TiNi2Zn (space group P4/mmm) was studied in HSE06 hybrid DFT, where its density of states within about 0.2 eV of the Fermi level equals 0.528 states/eV per atom, its mean Fermi velocity equals 4.729 10⁵ m/s, its shear modulus (Hill average) equals 47.10 GPa, its Young's modulus (Hill average) equals 128.2 GPa, its elastic constant C11 equals 195.5 GPa and its elastic constant C12 equals 148.4 GPa. Within DFT (PBEsol), Fe4V3 (space group I4/mmm) (+2% biaxial strain in the (001) plane) (remark: doubtful) is found to have a density of states within about 0.2 eV of the Fermi level of 0.589 states/eV per atom, a spin polarisation near the Fermi level of -0.67 %, a largest spin moment on one atom of 2.086 μB, an energy relative to the unstrained cell of 10.01 meV/atom and a mean in-plane stress, positive in tension of 6.842 GPa. Within HSE06 hybrid DFT, MgYCu2 (space group Fm-3m) is found to have a density of states within about 0.2 eV of the Fermi level of 0.712 states/eV per atom and a mean Fermi velocity of 5.406 10⁵ m/s. Within HSE06 hybrid DFT, Ir7Cu (space group Fm-3m) (-3% biaxial strain in the (001) plane, other dimensions held) (remark: doubtful: the average over energy may be far from the value at the Fermi level itself, and can even change the other way) is found to have a density of states within about 0.2 eV of the Fermi level of 0.667 states/eV per atom. Within DFT-LDA, ZnTi2N (space group P6_3/mmc) is found to have a density of states within about 0.2 eV of the Fermi level of 0.567 states/eV per atom. Within DFT (PBEsol), eta-Sn4Au (space group Ccce) (-1% biaxial strain in the (001) plane) is found to have a density of states within about 0.2 eV of the Fermi level of 0.441 states/eV per atom, an energy relative to the unstrained cell of 1.611 meV/atom and a mean in-plane stress, positive in tension of -1.085 GPa. Within HISS, Al4Ag (space group R-3m) (-3.6% uniaxial strain along [1-100]) is found to have a density of states within about 0.2 eV of the Fermi level of 0.246 states/eV per atom, an energy relative to the unstrained cell of 10.23 meV/atom and a uniaxial stress, positive in tension of -5.818 GPa. ZnSc3 (space group Pm-3m) was studied in DFT (PBEsol), where its density of states within about 0.2 eV of the Fermi level equals 1.473 states/eV per atom, its mean Fermi velocity equals 1.743 10⁵ m/s, its shear modulus (Hill average) equals 37.41 GPa, its Young's modulus (Hill average) equals 93.95 GPa, its elastic constant C11 equals 103.6 GPa and its elastic constant C12 equals 44.29 GPa. Within HSE06 hybrid DFT, Ni2Co4WMo (space group Cmmm) (+2.4% biaxial strain in the (010) plane) is found to have a density of states within about 0.2 eV of the Fermi level of 0.543 states/eV per atom, an energy relative to the unstrained cell of 14.27 meV/atom and a mean in-plane stress, positive in tension of 7.965 GPa. Within r2SCAN+rVV10, Sn2Te3 (space group R-3m) (+1.2% biaxial strain in the (0001) plane) is found to have a density of states within about 0.2 eV of the Fermi level of 0.490 states/eV per atom and a mean in-plane stress, positive in tension of 0.682 GPa. Within r2SCAN meta-GGA, Ni3O4 (space group Cmmm) (+3% biaxial strain in the (001) plane) is found to have a density of states within about 0.2 eV of the Fermi level of 0.713 states/eV per atom, an energy relative to the unstrained cell of 11.79 meV/atom and a mean in-plane stress, positive in tension of 6.968 GPa. Zn2Ni2NbTi (space group P-3m1) (-1.5% biaxial strain in the (0001) plane) was studied in r2SCAN meta-GGA, where its density of states within about 0.2 eV of the Fermi level equals 0.449 states/eV per atom, its energy relative to the unstrained cell equals 7.496 meV/atom and its mean in-plane stress, positive in tension equals -5.737 GPa. Within r2SCAN meta-GGA, Ir3Co4 (space group Imm2) (remark: not the ground state) is found to have a density of states within about 0.2 eV of the Fermi level of 1.030 states/eV per atom, a spin polarisation near the Fermi level of -37.21 % and a largest spin moment on one atom of 2.064 μB. Within DFT (PBEsol), ZnTe (space group P63/mmc) is found to have a density of states within about 0.2 eV of the Fermi level of 0.288 states/eV per atom, a mean Fermi velocity of 5.646 10⁵ m/s and an energy relative to the P63mc (form 1) structure of 255.5 meV/atom. Ga7Ti (space group Fm-3m) was studied in PBEsol+SOC, where its density of states within about 0.2 eV of the Fermi level equals 0.527 states/eV per atom. Within MS-PBEl, IrZr6Sb2 (space group P-62m) (+2.4% biaxial strain in the (0001) plane) is found to have a density of states within about 0.2 eV of the Fermi level of 0.666 states/eV per atom.